First-principles data

Pb₄CdS₃Se₂ in R3m, #160 was studied in MS-B86bl, where its hole mass (harmonic mean over directions) equals 0.251 m_e.
Within r2SCAN, Cu₂TiF₆ in P3̄1m, #162 (remark: without LO-TO splitting) is found to have a highest zone-center phonon of 509 cm-1.
Zr₄Rh₄As₃P in P4̄3m, #215 was studied in r2SCAN, where its static dielectric constant equals 21.
Hf₂TiS₆ in P3̄m1, #164 was studied in HSE06+D3, where its lattice constant a equals 3.548 Å, its lattice constant c equals 17.88 Å, its density equals 5.088 g/cm³, its mean distance to the nearest neighbour equals 2.493 Å, its shortest distance from Ti to its first shell of neighbours equals 2.446 Å and its longest distance from Ti to its first shell of neighbours equals 2.446 Å.
Within PET-MAD-S 1.6 (machine-learned potential), ZnMoN2 in P63mc (+1% biaxial strain in the (10-10) plane) is found to have a volume of 11 Å³/atom.
Within mBJ, ThTeF₂ in Pmmn, #59 (remark: doubtful) is found to have an electron effective mass of 2.37 m_e.
As measured, unstrained NiTi (austenite, Pm-3m) has a band gap of 0 eV (metallic, no gap). B33 NiTi in Cmcm (-1% biaxial strain in the (001) plane) was studied in HSE06, where its calculated band gap equals 0.0 eV.
Within PBEsol, Ag2MgSiTe4 in I-42m is found to have a lowest optical phonon at the zone centre (negative if imaginary) of 29.69 cm⁻¹.
Within PBEsol, CaInVF₆ in P312, #149 (-0.75% uniaxial strain along [0001]) (remark: doubtful: the gap is so narrow that the bands may be crossed or inverted) is found to have a calculated band gap of 0.1 eV.
HfSeH₂ in R3m, #160 (-0.75% biaxial strain in the (0001) plane) was studied in BLYP, where its lowest optical phonon at the zone centre (negative if imaginary) equals 156.6 cm⁻¹.
InGa₃P₃As in P3m1, #156 was studied in PBEsol, where its lowest optical phonon at the zone centre (negative if imaginary) equals 49.26 cm⁻¹, its mean lattice thermal conductivity at 300 K equals 31.41 W/(m K), its lattice thermal conductivity across the c axis at 300 K equals 34.43 W/(m K) and its mean lattice thermal conductivity at 300 K with a single isotope of each element equals 32.20 W/(m K).
Within r2SCAN, Ti₃C₂As in P6₃/mmc, #194 is found to have a resistivity from phonons at 300 K (in the basal plane) of 52.21 μΩ cm, a resistivity from phonons at 300 K (along c) of 46.31 μΩ cm, an electron-phonon coupling constant λ of 0.888 and an electrons' mean free path at 300 K of 3.033 nm.
Mg₃Y₃PdSi₂ in P6̄2m, #189 was studied in GAM, where its density of states within about 0.2 eV of the Fermi level equals 0.393 states/eV per atom.
Mo₃AsP₂ in R32, #155 was studied in LDA, where its volume equals 14 Å³/atom.
Within HSE06+D3(BJ), Sr₄Te₂BrCl₃ in Cm, #8 is found to have a transverse speed of sound in a polycrystal of 2.015 km/s and an elastic Debye temperature of 212.6 K.
BeZnGeTe₄ in I4̄, #82 was studied in HSE06 (remark: without LO-TO splitting), where its highest zone-center phonon equals 456 cm-1.